{"formula": "amorphous SiO₂ surface with an OH density of 4.1 nm⁻²", "case": "reaction O-H* + SiMe3(OMe) → O-SiMe2(OMe)* + CH4 (first ligand exchange), 1.45 nm² slab cell", "xc": "ωB97M-V//r2SCAN+rVV10", "remark": "r2SCAN+rVV10 missed its lab check on barriers; a higher saddle may lie on the way; one patch of a glass that a learned potential made; the reference surface relaxed to a lower form", "activation energy from the adsorbed state [eV]": 2.00, "ETS relative to separated reactants [eV]": 0.94, "reverse reaction barrier relative to the adsorbed product state [eV]": 2.87, "overall reaction barrier, maximum energy rise from any state to a subsequent state, including product desorption [eV]": 2.00}
{"formula": "Cl-terminated Si(001)-2×1 (except at the reaction site)", "case": "reaction CH3* + H* → CH4(g) (recombinative desorption) at the two atoms of one dimer (Si-CH3 and Si-H), periodic cell with a 2.36 nm² cross section", "xc": "HSE06-D3(BJ)//r2SCAN+rVV10 with a CCSD(T) cluster correction", "remark": "r2SCAN+rVV10 missed its lab check on barriers; the reference surface relaxed to a lower form", "activation energy [eV]": 3.09, "reverse barrier height measured from the adsorbed product state [eV]": 1.14}